Calculated properties

compound; symmetry; case; theory; remark; result
diamond-cubic Ge; Fd-3m, cubic; tin–nitrogen defect pair (Sn_Ge–N_Ge); HSE06; -; "association energy (p-type limit, E_F = E_v, energy released on pairing) 0.51 eV; association energy (E_F = E_v + E_g/2, energy released on pairing) 0.47 eV; association energy (n-type limit, E_F = E_c, energy released on pairing) 0.39 eV; association energy (neutral defects, energy released on pairing) 0.47 eV"
stannite Cu2ZnSiS4; I-42m; Mg on Cu's site; r2SCAN with HSE06 band edges; further charges may be stable; "(+/-) charge transition level above the VBM 2.50 eV; (+/-) charge transition level below the CBM 0.05 eV"
mullite-type Al2Ga2Bi2O9 (100); -; Bi termination above Ga; r2SCAN; -; calculated surface band gap 2.44 eV
Cr5B2P (001); I4/mcm, tetragonal; 2 Cr termination above CrB2; r2SCAN; -; electron work function 4.20 eV
Mn6YGe6; P6/mmm, hexagonal; neutral germanium vacancy (V_Ge), Wyckoff position 2d (1/3, 2/3, 0.5), Ge-rich conditions; r2SCAN; -; "unrelaxed defect formation energy 2.40 eV; total magnetic moment change ΔM 2.7 μB"
GaLu5S9; P-1, triclinic; lutetium vacancy (V_Lu), most favourable growth environment for this defect, position 2i, (x, y, z) = (0.25, 0.49, 0.01); r2SCAN with HSE06 band edges; further charges may be stable; energy of defect formation with the Fermi level at the gap centre 2.21 eV
Au2SrGe2 (101); I4/mmm, tetragonal; a half-occupied layer of Sr termination above Au; r2SCAN; -; vertical relaxation of surface strontium (negative towards the centre of the slab) -0.24 Å
Ba3ZnO4; R-3c; (10-11) surface, ending in half a plane of O over Ba; r2SCAN; -; "E_CBM − E_SS (lowest unoccupied surface state) 0.15 eV; mean of the two principal surface stresses (tension positive) -0.4 N/m"
Ga7InO12; P-1, triclinic; gallium vacancy (V_Ga), site multiplicity 2, Wyckoff letter i, coordinates 0.16, 0.67, 0.05; r2SCAN with HSE06 band edges; -; "(3+/2+) charge transition level above the VBM 0.88 eV; (3+/2+) charge transition level below the CBM 3.06 eV; (2+/+) charge transition level above the VBM 1.29 eV; (2+/+) charge transition level below the CBM 2.65 eV; (+/0) charge transition level above the VBM 1.51 eV; (+/0) charge transition level below the CBM 2.43 eV"
Zr4HfN5 (110); I4/m, tetragonal; ZrN termination above ZrN and HfN; r2SCAN; -; specific surface energy 2.27 J m-2
Ba3ScCO3F7 (110); Cmcm, orthorhombic; Ba termination above 3 F; r2SCAN; -; vertical relaxation of surface barium (negative towards the centre of the slab) -0.21 Å
wurtzite GaN; P6_3mc, hexagonal; magnesium–calcium defect pair (Mg_Ga–Ca_Ga); HSE06; -; "net spin moment at charge 0 2 μB; net spin moment at charge -1 1 μB; net spin moment at charge -2 0 μB"